{"compound": "monoclinic gallia", "system": "H_{i}–Ti_{Ga} center, C1-symmetric defect at the 6-fold Ga site, q = +1", "method": "DFT (r2SCAN)", "bond length r(H–O) in the defect centre [Å]": 0.984, "H...O separation between the hydrogen of the defect and the closest acceptor it points towards [Å]": 1.876, "net μ_spin [μB]": 1}
{"compound": "*N2O → *N2 + *O on PF3*-precovered Rh(111), 3.0 PF3* nm⁻²", "system": "lateral cell area: 1.01 nm²", "method": "harmonic transition-state theory on rev-vdW-DF2", "remark": "this method missed its lab check on clean surfaces' barriers", "log10 of the forward rate constant in s⁻¹ at 200 °C": 11.5, "log10 of the forward rate constant in s⁻¹ at 300 °C": 11.6, "log10 of the forward rate constant in s⁻¹ at 400 °C": 11.6, "log10 of the reverse rate constant in s⁻¹ at 300 °C, per site at unit coverages": -10.8, "log10 of the reactive sticking coefficient at 300 °C, neglecting site blocking by the layer": -0.1}
{"compound": "heavily nitrogen-doped ZnTe (F-43m, 1.1×10²¹ dopant atoms/cm³ on 6.25% of the tellurium sites)", "system": "periodically arranged neutral dopants, cell fixed to the undoped r2SCAN+rVV10 one", "method": "DFT (r2SCAN)", "remark": "the same calculation in HSE06 missed its lab check", "spin-orbit-induced change in the Drude effective mass of the dopant-free host with the same number of holes in rigid bands [%]": 21}
{"compound": "aluminium nitride", "system": "N_{i} defect, Cs-symmetric defect, net charge +3", "method": "HSE06 at r2SCAN's lattice", "d(N–N) at the defect [Å]": 1.110}
{"compound": "Pd diffusion in fcc Ir (bulk)", "method": "DFT (PBEsol)", "remark": "the same calculation in r2SCAN missed its lab check", "substitutional Pd energy relative to the most stable Pd site there [eV]": 0.00, "energy of substitutional Pd paired with an Ir-site vacancy, relative to the lowest-energy Pd state there [eV]": 1.80}
{"compound": "α-aluminium oxide", "space_group": "R-3c, rhombohedral", "system": "Y_{Al}–C_{Al} center, charge +2, C1 symmetry, local vibrational mode: the 2nd highest of 3", "method": "DFT (r2SCAN)", "mode kinetic energy fraction on the defect C": 0.75, "fractional contribution to the kinetic energy of the mode from one oxygen atom located 1.30 Å from the defect carbon": 0.12, "KE(O)/KE(mode) for O at 1.29 Å from defect C (higher ratio of 2 such atoms)": 0.07, "fractional contribution to the mode's kinetic energy from the smaller contributor of 2 oxygen atoms 1.29 Å from the defect's carbon": 0.04, "inclination to the c axis of the motion of the carbon atom in the defect [°]": 89}
{"compound": "a CuInP2S6-type monolayer of CuLaP2Se6", "system": "relaxed from a polar start, dipole pointing up", "method": "DFT (r2SCAN)", "remark": "the same calculation in r2SCAN+rVV10 missed its lab check; another form is lower than the polar one", "height of the mobile cation above the layer's middle [Å]": 1.289}
{"compound": "(111) face of bare gold", "system": "ordered monolayer of the alkyne C8H6 (R-C≡CH → RCC* + ½ H2, R = phenyl), grafting density 3.43 molecules/nm², 1 per simulation cell", "method": "BEEF-vdW on rev-vdW-DF2 geometries", "remark": "not checked against measurements; without the herringbone reconstruction", "reaction energy per molecule relative to the uncoated surface and gas-phase molecules (negative = favorable) [eV]": 0.31, "substrate workfunction (WF) before SAM deposition [eV]": 5.37}